Calculated properties

rhombohedral BaReF6 (space group R-3m, #166) was studied in r²SCAN+rVV10, where its magnetic moment per atom equals 0.38 μB/atom.